compound  space group  case  method  result
α-germanium(II) telluride  -  +1.5% equibiaxial strain in (0001), other strain components zero  DFT-r2SCAN  ⟨dNN⟩ 2.837 Å; shortest Ge–neighbor distance in the first coordination shell 2.837 Å; longest Ge–neighbour distance in the first coordination sphere 3.328 Å
ordered Sc0.5Al0.5N  P-4m2  in the unit cell of GaAlN2  DFT-PBEsol  ⟨dNN⟩ 1.889 Å; mean distance between the scandium site and the 4 closest atoms 1.994 Å
NaNCO  R3m  +1.5% equibiaxial strain in (0001), other strain components zero  DFT-r2SCAN  ⟨dNN⟩ 1.509 Å; shortest N–neighbor distance in the first coordination shell 1.187 Å; longest N–neighbour distance in the first coordination sphere 1.187 Å
Pt2Si (diplatinum silicide)  I4/mmm  strained +2.25% in shear between [100] and [001]  DFT-PBEsol  ⟨dNN⟩ 2.441 Å; shortest Pt–neighbor distance in the first coordination shell 2.441 Å; longest Pt–neighbour distance in the first coordination sphere 2.971 Å
Nb2CGa  P63/mmc  on the lattice of Nb2CP  DFT-PBEsol  ⟨dNN⟩ 2.283 Å; mean distance between the gallium site and the 6 closest atoms 2.608 Å
InGaBP3  Imm2  in the unit cell of InGaBAs3  DFT-r2SCAN  ⟨dNN⟩ 2.343 Å; average P-site bond length (first coordination sphere) 2.371 Å
LaAu2B2  I4/mmm  in the unit cell of LaCo2B2  DFT-PBEsol  ⟨dNN⟩ 2.185 Å; mean distance between the gold site and the 4 closest atoms 2.454 Å
AuGa  P213  in the unit cell of PdGa  DFT-PBEsol  ⟨dNN⟩ 2.568 Å; mean distance between the gold site and the 13 closest atoms 2.804 Å
HfZrC  R3m  on the lattice of HfTiC  DFT-PBEsol  ⟨dNN⟩ 2.200 Å; mean distance between the zirconium site and the 3 closest atoms 2.225 Å
ordered Ga0.5Al0.5N  R3m  +1.6% equibiaxial strain in (0001), other strain components zero  DFT-PBEsol  ⟨dNN⟩ 1.923 Å; shortest Al–neighbor distance in the first coordination shell 1.900 Å; longest Al–neighbour distance in the first coordination sphere 1.933 Å
BaB6  Pm-3m  on the lattice of CaB6  DFT-PBEsol  ⟨dNN⟩ 1.869 Å; mean distance between the barium site and the 24 closest atoms 3.036 Å
ordered GaP0.5Sb0.5  P-4m2  in the unit cell of In2PSb  DFT-PBEsol  ⟨dNN⟩ 2.645 Å; mean distance between the gallium site and the 4 closest atoms 2.687 Å
zinc-blende InP  F-43m  +1.5% biaxial strain in the (111) plane, other dimensions held  DFT-PBEsol  ⟨dNN⟩ 2.560 Å; shortest In–neighbor distance in the first coordination shell 2.560 Å; longest In–neighbour distance in the first coordination sphere 2.572 Å
Hf2CuAl  I4/mmm  in the unit cell of Ti2CuAl  DFT-r2SCAN  ⟨dNN⟩ 2.762 Å; mean distance between the hafnium site and the 12 closest atoms 2.768 Å
CoSn  Pm-3m  in the unit cell of CoGa  DFT-PBEsol  ⟨dNN⟩ 2.459 Å; mean distance between the tin site and the 8 closest atoms 2.459 Å
TiZn3  Fm-3m  -  DFT-PBEsol  ⟨dNN⟩ 2.639 Å; lattice parameter a 6.094 Å; mean distance between the zinc site and the 12 closest atoms 2.775 Å